Calculated properties

compound & symmetry & system & theory & remark & result \\
\hline
rhombohedral TlIF6 & R-3m & - & WC & - & E_f -1.63 eV atom⁻¹ \\
V2Mn4GeSi & P4/mmm & - & RPA@r2SCAN & doubtful: it includes the strain energy of another functional's geometry & E_f -0.25 eV atom⁻¹ \\
trigonal Ru6PtNi2 & P-3m1 & external pressure of 1.5 GPa & r2SCAN & - & volume per atom 13.2 Å3/atom \\
monoclinic Ti3Nb2Mo2 & C2/m & - & r2SCAN & - & volume per atom 16.7 Å3/atom \\
PtPd3Ge2 & P-6m2 & on the lattice of PtNi3Ge2 & LAK & - & DOS within ~0.2 eV of E_F 0.339 states/eV per atom \\
Y2AuAg3 & P4mm & - & HSE06 & - & E_f -0.50 eV atom⁻¹ \\
tetragonal LaNiRhSn2 & P4/nmm & - & r2SCAN+SOC & - & calculated band-gap energy 0.00 eV \\
IrCoPbO6 & P312 & - & PBEsol & - & volume per atom 12.1 Å3/atom \\
orthorhombic Ag2GeSSe2 & Cmc2_1 & -1.2% (001) biaxial strain & HSE06 & - & calculated smallest direct gap 1.349 eV; E_strain 1.782 meV/atom; mean biaxial stress (tension positive) -0.949 GPa \\
monoclinic Na2InFeO4 & P2/m & - & r2SCAN & - & magnetic moment per atom 0.00 μ_B/atom \\
monoclinic Rb2LaInO4 & P2/m & - & vdW-DF-cx & - & volume per atom 17.6 Å3/atom \\
hcp Y & P63/mmc & - & HSE06 & - & DOS within ~0.2 eV of E_F 1.687 states/eV per atom; mean Fermi speed 2.957 10⁵ m/s \\
monoclinic Sr2CuSb2O8 & C2/m & - & PBEsol & - & volume per atom 17.0 Å3/atom \\
tetragonal KRb3Li4Te4 & I4mm & - & WC & doubtful & orientationally averaged effective hole mass (harmonic average) 0.771 m0 \\
tetragonal V4WIr5 & P4/mmm & - & r2SCAN & - & E_f -0.51 eV atom⁻¹ \\
cubic YReNi4 & F-43m & - & PET-OMat-S (machine-learned potential) & - & volume per atom 13.7 Å3/atom \\